DFT results

HSE06@PBE gives a (010) slab of Ag2GeS3 [Cmc21, #36] (7.0 Å slab) an electron affinity of 4.21 eV. PBE+D3(BJ) predicts that a sheet of 6R-PbI2 [R-3m] (2 layers) has an electron affinity of 3.78 eV. PBE+D3(BJ) predicts that the (001) surface of stishovite (SiO2) [P42/mnm] (16.2 Å film) has an electron affinity of 4.25 eV. In experiments on SiO2 (phase not stated), the electron affinity is 0.9 eV. HSE06@PBE gives the (010) surface of Ga2AlAs3 [Imm2] (18.3 Å film) an electron affinity of 3.84 eV. HSE predicts that a slab model of the (100) surface of tin oxide (SnO2) (~12 Å thick, outermost O replaced by S) has an electron affinity of 5.92 eV. GGA-PBEsol predicts that a sheet of Bi2Te3 has an electron affinity of 4.46 eV. PW91 gives a (001) slab of rocksalt AgCl [Fm-3m, #225] (16.3 Å slab) an electron affinity of 4.34 eV. As measured, AgCl (Fm-3m) has an electron affinity of 3 eV. r²SCAN gives a (010) slab of ordered InP0.75As0.25 [Cm, #8] (4.2 Å slab) an electron affinity of 3.49 eV. PW91 predicts that a (100) slab of rutile TiO2 [P42/mnm, #136] (11.5 Å slab) has an electron affinity of 5.63 eV. Experimentally, TiO2 (rutile, P42/mnm) has an electron affinity of 4 eV (single crystal, vacuum-reduced n-type, derived using Au work function 4.9 eV, Au Schottky barrier height). PBE0@PBE predicts that a freestanding sheet of ordered In0.5Ga0.5S [R3m, #160] (2 monolayers) (remark: doubtful) has an electron affinity of 4.17 eV. GGA-PBEsol gives a freestanding sheet of GeBiSbS4 [R3m, #160] (number of layers: 1) (remark: doubtful) an electron affinity of 5.10 eV. GGA-PBEsol gives Fe substituting for Pt (site 1 of 3) in a sheet of Pt4SSe7 (1 in 8) (remark: doubtful) an electron affinity of 5.13 eV. HSE predicts that a (010) slab of Ga2AlP2As [Cm, #8] (7.8 Å slab) has an electron affinity of 3.91 eV. GGA-PBE gives a (010) slab of Al3P2As [Imm2, #44] (17.6 Å slab) an electron affinity of 4.47 eV. PBE+D3 gives a slab model of the (111) surface of calcium chloride (CaCl2) (~8 Å thick, outermost Cl replaced by F) an electron affinity of 1.58 eV. HSE predicts that a (001) slab of tetragonal SnF2 (12.4 Å slab) has an electron affinity of 1.92 eV. GGA-PBEsol gives a freestanding sheet of La2N2IBr (remark: doubtful) an electron affinity of 4.57 eV. DFT-LDA predicts that a (11-20) slab of 4H-ZnS (7.6 Å slab) has an electron affinity of 3.62 eV. Experiment gives ZnS (phase not stated) an electron affinity of 3.9 eV (300 K). GGA-PBE predicts that a freestanding sheet of r-BN [R3m, #160] (2 monolayers) (remark: doubtful) has an electron affinity of 1.27 eV. When BN (cubic, F-43m) is measured, the electron affinity is -0.3 eV. GGA-PBE gives the (100) surface of GaAlN2 [Pmn21] (9.5 Å film) an electron affinity of 3.54 eV. AM05 gives the (100) surface of HfO2 [Pca21] (10.4 Å film) an electron affinity of 2.81 eV. Experimentally, HfO2 (phase not stated) has an electron affinity of 2.5 eV. GGA-PBE predicts that the (0001) surface of ilmenite-type ZnSnO3 [R-3] (9.5 Å film) has an electron affinity of 4.85 eV. DFT-LDA predicts that a (110) film of HgS (about 10 Å thick, with Te for the outermost S) has an electron affinity of 4.72 eV. SCAN gives a (100) slab of gallium aluminum phosphide (Ga2AlP3) [Imm2, #44] (3.9 Å slab) an electron affinity of 3.75 eV. HSE03 predicts that a (10-10) slab of Pb3STe2 [P-3m1, #164] (11.7 Å slab) has an electron affinity of 4.11 eV. RPBE predicts that a (110) film of AlSb (about 9 Å thick, with As for the outermost Sb) has an electron affinity of 3.93 eV. HSE predicts that the (11-20) surface of Al4P3As [R3m] (3.9 Å film) has an electron affinity of 3.48 eV. GGA-PBEsol predicts that a (11-20) slab of CuGaSSe [P3m1, #156] (5.8 Å slab) has an electron affinity of 4.55 eV. HSE06@PBE predicts that a freestanding sheet of SnGeSb4Te8 [P2/m, #10] (2 monolayers) has an electron affinity of 4.07 eV. HSE predicts that a (11-20) slab of Pb3S2Se [P-3m1, #164] (4.2 Å slab) has an electron affinity of 2.91 eV. GGA-PBE predicts that a (10-10) slab of wurtzite LiBr [P63mc, #186] (10.7 Å slab) has an electron affinity of 2.15 eV. PBE0@PBE gives the (11-20) surface of Cd3SeTe2 [P3m1] (9.2 Å film) an electron affinity of 3.65 eV.